Within r²SCAN, an O atom (bonded to 2 In and 2 Ga; 3.97 Å from the defect) at interstitial H (charge -1; as a hydroxyl; nearest metals In at 2.4 Å, In at 2.5 Å, In at 2.5 Å, In at 2.9 Å and Ga at 3.2 Å) in amorphous In-Ga-O with In:Ga = 2:1 (remark: such values missed their lab check; a learned potential made the glass; it may ionize in a larger cell; metals trap two of the electrons, and in HSE06 such forms are almost never as stable as charge +1; includes a lasting rearrangement of the glass) is found to have a quadrupole coupling C_Q of ¹⁷O of -1.55 MHz and a field-gradient asymmetry η of 0.46.
An O atom (bonded to 2 In and 2 Zn; to 3 In and 1 Zn without the defect; 2.08 Å from the defect) at an O vacancy (charge +2; the missing O was bonded to 2 In and 1 Zn; nearest metals Zn at 1.5 Å, In at 2.1 Å, Zn at 2.7 Å, In at 2.9 Å and Zn at 3.1 Å) in amorphous In-Zn-O with In:Zn = 2:1 was studied in LAK on r2SCAN geometries (remark: such values missed their lab check; a learned potential made the glass), where its quadrupole coupling C_Q of ¹⁷O equals 3.41 MHz.
An O atom (bonded to 2 In and 2 Ga; 3.45 Å from the defect) at interstitial H (charge -1; as a hydroxyl; nearest metals In at 2.5 Å, In at 2.5 Å, In at 2.6 Å, In at 2.8 Å and Ga at 3.0 Å) in amorphous In-Ga-O with In:Ga = 1:1 was studied in r²SCAN (remark: such values missed their lab check; a learned potential made the glass; metals trap two of the electrons, and in HSE06 such forms are almost never as stable as charge +1; includes a lasting rearrangement of the glass), where its quadrupole coupling C_Q of ¹⁷O equals 1.63 MHz and its field-gradient asymmetry η equals 0.59.
An O atom (bonded to 2 Ga and 1 Zn; 1.99 Å from the defect) at an O vacancy (charge +2; the missing O was bonded to 2 Ga and 1 Zn; nearest metals Zn at 2.1 Å, Ga at 2.1 Å, Ga at 2.5 Å, Ga at 3.1 Å and Ga at 3.7 Å) in amorphous Ga-Zn-O with Ga:Zn = 1:1 was studied in r²SCAN (remark: such values missed their lab check; a learned potential made the glass; includes a lasting rearrangement of the glass), where its quadrupole coupling C_Q of ¹⁷O equals -3.61 MHz and its field-gradient asymmetry η equals 0.87.